| Compound | System | Method | Remark | Result |
|---|---|---|---|---|
| surface reaction MoO$_2$Cl$_2$_ads → MoO$_2$Cl_ads + Cl_ads on Mo(110) with 5.3 × 10¹⁴ cm⁻² of preadsorbed H | 1.12 nm² of surface per periodic cell | harmonic transition-state theory on RPBE//rev-vdW-DF2 | it may split as it lands; may be too fast, as any rise to the separated fragments isn't counted | log10(k$_1$/s⁻¹), forward step, T = 200 °C 7.8; log10(k$_1$/s⁻¹), forward step, T = 300 °C 8.7; log10(k$_1$/s⁻¹), forward step, T = 400 °C 9.3 |
| reaction Ru(Me-amd)* + O* → Ru* + CH3NC(CH3)(O)NCH3* on Ru(10-15) | Me-amd: N,N'-dimethylacetamidinate | harmonic transition-state theory on rev-vdW-DF2 | this method missed its lab check on barriers; the saddle has no imaginary mode on a rigid slab; the saddle is only one stage's, and another may be higher; the barrier may be too low, as DFT didn't follow the whole path; DFT didn't follow the whole path | log10 k$_{fwd}$ (s⁻¹ per site, unit coverages) at 200 °C -14.6; log10 k$_{fwd}$ (s⁻¹ per site, unit coverages) at 300 °C -10.1; log10 k$_{fwd}$ (s⁻¹ per site, unit coverages) at 400 °C -6.8; lg(k$_{rev}$/s⁻¹) at 300 °C, site-normalised, unit coverages 2.6 |